First-principles data

Cu3PdO6(100) in P2/m, slab: large
functional: DFT (r2SCAN)
adsorption energy of OH by r2SCAN: 0.74 eV
adsorption energy of OOH by r2SCAN: 3.81 eV
adsorption energy of OH less that of OOH by r2SCAN: -3.072 eV

Na4CrO4(011) in P-1
functional: DFT (r2SCAN)
adsorption energy of OH by r2SCAN: -0.73 eV
adsorption energy of OOH by r2SCAN: 2.30 eV
adsorption energy of OH less that of OOH by r2SCAN: -3.035 eV

MoMnAs2(10-1) in P2_1/m, slab: large
functional: DFT (r2SCAN)
adsorption energy of OH by r2SCAN: -1.366 eV

Nb6Co16Ge7(111) in Fm-3m, slab: large
functional: DFT (r2SCAN)
adsorption energy of OH by r2SCAN: -2.097 eV

KPd4Se2(010) in Cmmm
functional: DFT (r2SCAN)
adsorption energy of OH by r2SCAN: 0.42 eV
adsorption energy of OOH by r2SCAN: 3.56 eV
adsorption energy of OH less that of OOH by r2SCAN: -3.14 eV

Ti3SiC2 in P63/mmc, (10-10) surface, slab: large
functional: DFT (r2SCAN)
adsorption energy of OH by r2SCAN: -1.20 eV
adsorption energy of H2O by r2SCAN: -0.88 eV
adsorption energy of OH less that of H2O by r2SCAN: -0.32 eV

NiZn3(112) in I4/mmm
functional: DFT (r2SCAN)
adsorption energy of OH by r2SCAN: -0.33 eV
adsorption energy of Cl by r2SCAN: -1.06 eV
adsorption energy of Cl less that of OH by r2SCAN: -0.734 eV

Ca3Pt4Al7 in C2/m
functional: DFT (r2SCAN)
remark: −1.77 eV on another face
adsorption energy of OH by r2SCAN: -1.99 eV